Simulation summary

Calculations on vanadium-site Ir (Ir_V) in lanthanum orthovanadate (P2₁/c, No. 14) (substitution level 1/4) with DFT-HSE06 yield a lattice constant a of 6.761 Å, a unit-cell edge length b of 7.308 Å, a unit-cell edge length c of 8.331 Å, an average distance from the dopant site to its 4 nearest neighbors of 1.848 Å and a change in average atomic volume of 1.694 %.